DFT results

According to DFT-r2SCAN, the coherent interface of W(001) with TiN(001) (coincidence-site match of 1:1 surface cells, θ = 0°, TiN strain 5.9%, 5.9%) (remark: not checked against measurements; an idealized interface; the partner is strained, as a thick film wouldn't be; a lower structure may exist) has a work of separation for cohesive failure in the W, leaving its interfacial layer bonded to the other side of 8.36 J/m^2.

At the RPBE level, the coincidence interface of W(110) with Al-terminated α-Al2O3(0001) (coincidence-site match of 11:4 surface cells, θ = 7.1°, Al2O3 strain 3%, -3.4%) (remark: not checked against measurements; an idealized interface; the partner is strained, as a thick film wouldn't be; its electronic or magnetic state is unsure) shows a work of separation for cohesive failure in the W, leaving its interfacial layer bonded to the other side of 6.07 J/m^2.